Simulation summary

- AgLiS in Cmme: DFT (PBEsol) mean electron mass 0.41 m_e
- LaCaPTe in R3m: DFT-LDA mean electron mass 0.35 m_e